First-principles data

Compound & Symmetry & System & Method & Remark & Result \\
\hline
ZnIn4N4S & R3m & -2% (0001) biaxial strain & DFT (PBEsol) & - & energy relative to the unstrained cell 10.20 meV/atom; mean in-plane stress, positive in tension -5.146 GPa \\
Bi3S3O2 & I4/mmm & +2.4% biaxial strain in the (001) plane, other dimensions held & PET-OMat-S+D3(BJ) (machine-learned potential) & - & energy relative to the unstrained cell 14.91 meV/atom; mean in-plane stress, positive in tension 4.565 GPa \\
V & Im-3m & +1.5% uniaxial strain along [111] & MEAM (force field) & - & energy relative to the unstrained cell 1.206 meV/atom; uniaxial stress, positive in tension 1.853 GPa \\
marcasite-type RuN2 & - & +3% axial strain in the [001] direction & PET-OMAD-S (machine-learned potential) & - & energy relative to the unstrained cell 6.851 meV/atom; uniaxial stress, positive in tension 8.001 GPa \\
HgMgSe2 & Pmc21 & +1.2% biaxial strain in the (001) plane & MS2 & - & energy relative to the unstrained cell 1.950 meV/atom; mean in-plane stress, positive in tension 0.950 GPa \\
In2Ga2BAs5 & I-4m2 & +3% axial strain in the [110] direction & PET-OMAD-S (machine-learned potential) & - & energy relative to the unstrained cell 3.970 meV/atom; uniaxial stress, positive in tension 1.928 GPa \\
Ag2HgSnS4 & I-42m & -0.5% axial strain in the [001] direction & r2SCAN+SOC & - & energy relative to the unstrained cell 0.052 meV/atom; uniaxial stress, positive in tension -0.135 GPa \\
Al3PAs2 & I-4m2 & +2% (001) biaxial strain & PET-MAD-S 1.6 (machine-learned potential) & - & energy relative to the unstrained cell 5.889 meV/atom; mean in-plane stress, positive in tension 2.099 GPa \\
ZrO2 & P42/nmc & -2% biaxial strain in the (100) plane & DFT (PBEsol) & - & energy relative to the unstrained cell 9.225 meV/atom; mean in-plane stress, positive in tension -6.580 GPa \\
Na2PtI6 & R-3 & +3% axial strain along [11-20] at fixed cross-section & r2SCAN+D3(BJ) & - & energy relative to the unstrained cell 2.700 meV/atom; uniaxial stress, positive in tension 0.797 GPa \\
PbO2 & I4_1/amd & +1.5% (100) biaxial strain & PET-MAD-S 1.6 (machine-learned potential) & - & energy relative to the unstrained cell 4.128 meV/atom; mean in-plane stress, positive in tension 2.744 GPa \\
orthorhombic SiS2 & Ibam & +3% uniaxial strain along [100], other dimensions held & PBEsol+D3(BJ) & doubtful: it relaxed to a cell whose proportions differ from the given one's by over 8% & energy relative to the unstrained cell 1.038 meV/atom; uniaxial stress, positive in tension 0.569 GPa \\